- amorphous SiO<sub>2</sub> surface with OH at an areal density of 4.1 nm⁻², Br atom (in a molecule with no bond to the surface; bonded to Ti; one of 4 alike) of intact adsorbed TiBr4, adsorbate coverage of 0.69 per nm²: r2SCAN ΔSCF on r2SCAN+rVV10 geometries (remark: its lab check passed, but had no case like this; one small patch, and a learned potential made the glass; the surface is metastable, as it has a lower form) E<sub>B</sub>(Br 3d5/2) (adsorbate-free surface E<sub>vac</sub> = 0, calibrated to one experimental line) 75.31 eV
- gaseous ZnCl(iPr-amd), name: chloro(N,N'-diisopropylacetamidinato)zinc: binary-encounter-Bethe (BEB) theory on G0W0 levels//ωB97X-D3(BJ) (remark: not checked against measurements) electron-impact total ionization cross section (TICS) at 10 eV 0.313 Å², electron-impact total ionization cross section (TICS) at 12 eV 1.21 Å², electron-impact total ionization cross section (TICS) at 15 eV 4.32 Å², electron-impact total ionization cross section (TICS) at 20 eV 11.2 Å², electron-impact total ionization cross section (TICS) at 30 eV 21.4 Å², electron-impact total ionization cross section (TICS) at 50 eV 30.1 Å²
- magnesium and tungsten co-doped AlN, hexagonal BN-like polymorph with planarity enforced, 12.5% and 4.17% of cation sites respectively, zero external stress, random alloy modelled by one Al<sub>40</sub>Mg<sub>6</sub>W<sub>2</sub>N<sub>48</sub> SQS: DFT-PBEsol (remark: not checked against measurements) cell parameter a 3.343 Å, cell length c 4.196 Å
- MoO<sub>2</sub>Cl<sub>2</sub> adsorbed at the bare (001) face of monoclinic ZrO<sub>2</sub>, coverage 0.93 per nm², reacted: split into MoO2Cl (on O and Zr) and Cl (on Zr), 1 Mo-Cl bond opened: rev-vdW-DF2//r2SCAN+rVV10 (remark: not checked against measurements; the surface is metastable, as it has a lower form; other products may be lower) adsorption energy with surface reaction, referenced to the gas-phase molecule (exothermic negative) -3.24 eV
- surface-hydroxylated m-HfO<sub>2</sub>(-111) (2.3 OH_t and 2.3 OH_br per nm²), surface Hf atom (bonded to 6 O, and to Cl of the adsorbate; 1.5 Å below the adsorbate-free surface's top heavy atom; one of 2 alike) beside reacted SiMe2Cl2 (split into C2H6ClSi (on Hf and O) and Cl (on Hf)), adsorbate coverage of 0.76 per nm²: PBEsol ΔSCF on r2SCAN+rVV10 geometries (remark: its lab check passed, but had no case like this; its calibration, in a metal, may not carry over; other products may be lower; less sure for a transition metal in a compound) E<sub>B</sub>(Hf 4f7/2) (adsorbate-free surface E<sub>vac</sub> = 0, calibrated to one experimental line) 21.05 eV
- Ti–N bond breaking by H<sub>2</sub>PO<sub>4</sub>⁻(aq) in the Ti(OH)<sub>3</sub>-NHTi(OH)<sub>3</sub> cluster model of an oxidized Ti nitride surface, 3 additional explicit waters, etchant concentration 1 mol/L, via initial coordination of the entering group to the metal: ωB97M-V/C-PCM//B3LYP-D4 (remark: this method missed its lab check; a lower path may exist; another path, with a much lower barrier, may be taken instead; the metal has fewer neighbors than in many solids, so may react far more easily than its film; the metal may hold too few waters; ωB97M-V's barriers on metals are below measured ones; forms with a further bridge, which can be much lower, were left out) effective activation Gibbs energy at 25 °C (maximum rise above the lowest preceding minimum, reactants included) 39.9 kJ mol⁻¹, log10 of the Eyring rate constant per bond (s⁻¹) at 25 °C and 1 M etchant 5.8
- second transition state of water-phase Si-N scission in the silicon nitride model SiF<sub>3</sub>-N(SiH<sub>3</sub>)<sub>2</sub> by F⁻, 6 further explicit waters, etchant at 1 mol/L, associative path; at this point: Si-O forms: ωB97M-V/SMD//B3LYP-D4 Si-N WBO (bond to leaving group) 0.70, q<sub>IAO</sub>(central Si) 1.97 e, q<sub>IAO</sub>(leaving N) -1.33 e, WBI(Si–O, forming) 0.09
- one adsorbed chromium atom at a step with a triangular microfacet (B type) on the (111) surface of platinum: transition-state theory on RPBE with PBEsol's prefactor (remark: the same calculation in r2SCAN+rVV10 missed its lab check on barriers; the prefactor is assumed, and may be tenfold off) rate constant k(25 °C) per path for descent of the step by the exchange mechanism 1e+06 s⁻¹, rate constant k(100 °C) per path for descent of the step by the exchange mechanism 2e+07 s⁻¹, rate constant k(250 °C) per path for descent of the step by the exchange mechanism 6e+08 s⁻¹, rate constant k(400 °C) per path for descent of the step by the exchange mechanism 3.9e+09 s⁻¹
- rutile GeO2 (P42/mnm) with Zr on 6.25% of the Ge sites (2.2×10²¹ cm⁻³), periodic array of neutral dopants, at the undoped r2SCAN lattice, no spin-orbit coupling: HSE06 on r2SCAN geometries (remark: not checked against measurements) ratio of doped to pristine conduction band velocity where E<sub>F</sub> would lie with one electron per dopant, corrected for the array's zone folding 0.90, Bloch spectral weight of the unfolded CB where E<sub>F</sub> would lie if each dopant donated one electron 78 %, fraction of conduction-band weight on zirconium at the level one electron per dopant would fill to 6.9 %, host CB weight on the substitution site before doping (at E<sub>F</sub> for one electron per dopant) 3.4 %
- clean AlAs(110), band of the skeletal bend at C bonded to As and three C (mixed with the rock of CH3 bonded to C; the lower in wavenumber of 2 such; 2 modes per cell) at the reacting site after the step AsH2C(CH3)3(g) → AsHC(CH3)3* + H* (at two bonded surface atoms (bare Al and bare As)), 1.4 nm² cell: DFT-PBEsol (remark: not checked against measurements; the product may have lower forms; rough, from few k-points) integrated IR absorption intensity per cell, summed over both in-plane polarisations 4.8 km/mol
- As vacancy with 2 added H near the interface of Al<sub>2</sub>O<sub>3</sub> on As-terminated In<sub>0.5</sub>Ga<sub>0.5</sub>As(001), 1.1 Å deep in In<sub>0.5</sub>Ga<sub>0.5</sub>As, interface 1, top As-terminated In<sub>0.5</sub>Ga<sub>0.5</sub>As(001)/Al<sub>2</sub>O<sub>3</sub> interface: DFT-HSE06 (remark: one site in one model) net spin magnetic moment in charge state 0 1 μ_B, largest Hirshfeld atomic magnetic moment, on In, in charge state 0 0.34 μ_B
- α-AlF3(01-12) at its fivefold site, ligand transfer F* + SiBr4 → Br* + SiFBr3, which hands Br to a top Al atom (originally bonded to 5 F), 1.92 nm² cell: RPBE//r2SCAN+rVV10 (remark: not checked against measurements) reactant adsorption energy before reaction (negative means binding) 0.94 eV, energy of the adsorbed products relative to the separated reactants, before desorption 1.21 eV
- gaseous SnFI, name: fluoroiodotin: binary-encounter-Bethe (BEB) theory on G0W0 levels//ωB97X-D3(BJ) (remark: not checked against measurements) electron impact energy at maximum σ<sub>ion</sub> 60 eV
- hydroxylated α-Al2O3(0001), with 15.3 bridging OH per nm², surface O atom (bonded to H and Al, and to Ga of the adsorbate; donating 2 H bonds to O; 0.2 Å above the adsorbate-free surface's top heavy atom) beside intact adsorbed GaBr3, coverage 0.73 per nm²: PBEsol ΔSCF on r2SCAN+rVV10 geometries (remark: its lab check passed, but had no case like this) E<sub>B</sub>(O 1s) (adsorbate-free surface E<sub>vac</sub> = 0, calibrated to one experimental line) 536.51 eV, O 1s binding energy shift relative to the substrate peak 2.17 eV
- elementary step MoBr<sub>4</sub>* → MoBr<sub>3</sub>* + Br* on Si-covered Mo(110) with 10.7 preadsorbed Si atoms per nm², in-plane cell area 1.12 nm²: r2SCAN+rVV10//rev-vdW-DF2 (remark: the same calculation in rev-vdW-DF2 missed its lab check on clean surfaces' barriers; the clean surface's value is doubtful; no saddle was found on the path; the top lies below the separated reactants or products) peak energy shift ΔE<sub>peak</sub> vs. the clean surface (proposed path, gas-referenced energies) 4.04 eV
- non-crystalline HfF<sub>4</sub>, reaction Hf(Me2amd)2* + F* + H(Me2amd)(g) → Hf(Me2amd)3* + HF(g) (Me2amd = N,N'-dimethylacetamidinate) at a top Hf atom (originally bonded to 6 F), surface area of 1.39 nm² per cell: HSE06-D3(BJ)//r2SCAN+rVV10 (remark: not checked against measurements; a state may be metastable; one site of one small amorphous model) ΔE of ligand uptake 0.92 eV
- Cl-terminated Si<sub>0.5</sub>Ge<sub>0.5</sub>(100)-(2×1) (one Cl per dimer atom), C atom (in C2H5; bonded to 2 H and C, and to Ge of the surface) of reacted GaEt3 (split into C4H10ClGa (with Cl from the slab, on Cl) and C2H5 (on Ge)), adsorbate coverage of 0.82 per nm²: PBEsol ΔSCF on r2SCAN+rVV10 geometries (remark: its lab check passed, but had no case like this; one random arrangement of the alloy; other products may be lower) E<sub>B</sub>(C 1s) (adsorbate-free surface E<sub>vac</sub> = 0, calibrated to one experimental line) 289.47 eV
- non-crystalline In-Zn oxide of metal composition In:Zn = 1:1, Zn atom (bonded to 4 O; 3.23 Å from the defect) at an O vacancy holding one H (charge -1; as H on metal; the missing O was bonded to 3 In; nearest metals In at 2.1 Å, In at 2.2 Å, In at 2.3 Å, Zn at 3.1 Å and Zn at 3.2 Å): LAK on r2SCAN geometries (remark: such values missed their lab check; a learned potential made the glass; it may ionize in a larger cell; metals trap two of the electrons, and in HSE06 such forms are almost never as stable as charge +1) electric quadrupole interaction constant C_Q(⁶⁷Zn) 18.7 MHz
- reaction SiCl<sub>4</sub>* → SiCl<sub>3</sub>* + Cl* on Ru/Si-terminated CsCl-type RuSi(110) with 16.5 Ru per nm² preadsorbed, in-plane cell area 0.97 nm²: harmonic transition-state theory on RPBE//rev-vdW-DF2 (remark: the program warned about an electronic state; the saddle is mainly another motion than the bond's breaking; may be too fast, as any rise to the separated fragments isn't counted; DFT didn't follow the whole path; further bonds break past the saddle) log10 γ at 300 °C, γ = reaction probability per gas-surface collision -9.1
- OH adsorbed on Cu(100) with 0.5 ML Cl in fourfold hollow sites, c(2×2), adsorbed without dissociation, 0.99/nm²: r2SCAN+rVV10 (remark: not checked against measurements) adsorption energy (negative if bound) -2.37 eV
- interstitial H in amorphous In-W-O with an In/W atomic ratio of 14/1, averaged over sites, E<sub>F</sub> = CBM, ½H<sub>2</sub> reference: DFT-r2SCAN (remark: a learned potential made the glass; not checked against measurements; single trapped electrons weren't searched, and may be lower in hybrids) E^f (q = +1) -1.10 eV, q = -1 formation energy (hydride-only data for q = -1) 1.45 eV
- O vacancy near the interface of SiO<sub>2</sub> deposited on the polar faces of Al<sub>0.25</sub>Ga<sub>0.75</sub>N, 5.9 Å into the amorphous SiO2 from interface 1, the metal face, (0001), of Al0.25Ga0.75N against SiO2, total charge 0, reaction: among the atoms of Si-Si + H2, a step that breaks H-H and forms Si-H and Si-H: RPBE (remark: one path at one site in one model; a more direct path may be much lower; may include a change elsewhere in the stack; not checked against measurements) reverse activation energy 4.37 eV
- Cu at the Σ5 (310)[001] symmetric tilt grain boundary in bcc Ta, one solute atom per 1.04 nm²: DFT-PBEsol (remark: only its sign in r2SCAN was checked against measurements; the cut leaves faces that lie above the crystal's plain ones) effect of solute on work of separation, per solute atom, Rice-Wang (positive = cohesion-enhancing, negative = embrittling), ground-state solute site on either fracture surface -0.41 eV
- otherwise H-covered Ge(001)-2×1, reaction Si2H6(g) → SiH3* + SiH3* (dissociative adsorption; SiH3 goes to the Ge atom and SiH3 to the Ga atom) at the two atoms of one dimer (bare Ge and bare Ga), 2.56 nm² cell: HSE06-D3(BJ)//r2SCAN+rVV10 (remark: not checked against measurements) reactant adsorption energy (negative if bound) -0.59 eV
- the gas-phase dissociative electron attachment e⁻ + Si(OMe)3(acac) → Si(OMe)2(acac) + OCH3⁻, acac: acetylacetonato: B2GP-PLYP-D3(BJ)//ωB97X-D3(BJ) (remark: not checked against measurements) reaction threshold energy from thermochemistry at 0 K 1.56 eV
- wurtzite gallium mononitride [P6<sub>3</sub>mc, hexagonal], substitutional P impurity at the N site neighboring the Ga self-interstitial (P<sub>N</sub>–Ga<sub>i</sub>), spin magnetic moments of 0 and 1 μB in charge states +3 and +2, respectively, metastable in charge state +3: HISS + one-dimensional multiphonon theory with HSE06 coupling (remark: one charge is never the lowest (negative U); other routes probably dominate; such values missed their lab check badly, and real capture can be far faster) σ<sub>n</sub>(T = 300 K) for direct multiphonon capture of an electron at a defect of charge +3 5.6e-18 cm²
- amorphous W<sub>36</sub>Si<sub>14</sub>N<sub>50</sub> with one W atom replaced by Sn, avg. over sites: RPBE on r2SCAN geometries (remark: not checked against measurements; a learned potential made the glass; the glass settled further at some sites; sites were chosen for an easy hop of the host's atom) energy barrier for hopping into an adjacent W vacancy 0.96 eV
- non-crystalline In-Zn oxide of metal composition In:Zn = 2:1, O atom (bonded to 3 In and 1 Zn at 1.93 to 2.20 Å), non-defective cell, melt-quench realization 5: DFT-r2SCAN (remark: such values missed their lab check; a learned potential made the glass) C_Q (e²qQ/h) of ¹⁷O 0.85 MHz, quadrupolar asymmetry 0.78
- half-OH, half-H terminated Si(100)-(2×1) surface (one of each per dimer, every OH on the same side of the row), etch step (*Si)2(*SiH)Si(OH) + HF(g) + HF(g) → (*Si)2SiF(OH) + *SiH2 + HF(g) (HF breaking the Si-Si dimer bond, with a second HF as the proton's relay), surface area of 1.18 nm² per cell: ωB97M-V//r2SCAN+rVV10 (remark: not checked against measurements; the surface is metastable, as it has a lower form) E<sub>coads</sub> of both molecules before reaction (negative if bound) -1.33 eV, overall reaction energy, separated reactants to separated products -1.52 eV, overall reaction energy at the most favorable site found, separated reactants to separated products -1.58 eV, energy of the adsorbed products relative to the separated reactants, before desorption -1.99 eV, desorption energy (E<sub>des</sub>) of the gas-phase product 0.47 eV
- reaction Pt(PF3)2* → Pt(PF3)* + PF3* on Si-terminated PtSi(011) (axes b < a < c) precovered with 10.1 Si per nm², in-plane cell area 1.58 nm²: optB88-vdW//rev-vdW-DF2 (remark: this method puts whole depositions too far uphill) surface reaction energy ΔE, each adsorbate in its own cell 0.17 eV
- cleavage of the Zr–O bond by aqueous H<sub>2</sub>PO<sub>4</sub>⁻ in the Zr(OH)<sub>3</sub>-OZr(OH)<sub>3</sub> cluster model of ZrO<sub>2</sub>, 3 addl. explicit H2O, 1 M etchant, alt. path (not lowest found), ligand association at the metal first: LC-ωPBE-D3(BJ)/SMD//B3LYP-D4 (remark: this method missed its lab check; the metal has fewer neighbors than in many solids, so may react far more easily than its film; the metal may hold too few waters; ωB97M-V's barriers on metals are below measured ones; forms with a further bridge, which can be much lower, were left out) effective activation Gibbs energy at 25 °C (maximum rise above the lowest preceding minimum, reactants included) 48.3 kJ mol⁻¹
- amorphous In-Ga-Zn oxide (In:Ga:Zn = 2:3:1), In atom (neighbours O at 2.07, 2.12, 2.20 and 2.23 Å; H at 1.78 Å; nearest metal Ga at 3.02 Å; 1.78 Å from the defect) at an O vacancy with one H 2.6 Å away (charge -1; as H on metal; the missing O was bonded to 3 In; the metals nearest to the vacant site are In at 1.5 Å, In at 2.0 Å, In at 2.3 Å, Ga at 3.1 Å and Zn at 3.2 Å): HSE06 on r2SCAN geometries (remark: such values missed their lab check, which had only other elements; a learned potential made the glass; metals trap two of the electrons, and in HSE06 such forms are almost never as stable as charge +1) ¹¹⁵In quadrupole coupling C_Q (eQV_zz/h) -355 MHz, quadrupolar asymmetry 0.46